DFT results

Q: What does PBE give for Pt$_{2}$TiSc (space group Fm-3m)?
A: The mean atomic volume is 17.0 Å³ per atom.

Task: estimate the r2SCAN result for MgAg$_{2}$O$_{3}$ (space group I-4m2).
Answer: mean atomic volume 13.7 Å³ per atom

Task: estimate the r2SCAN result for Be$_{2}$Os$_{2}$RuV$_{3}$ (space group C2).
Answer: mean atomic volume 12.2 Å³ per atom

Q: What does r2SCAN give for GaCuIr$_{4}$Mn$_{2}$ (space group R-3m)?
A: The mean atomic volume is 13.5 Å³ per atom.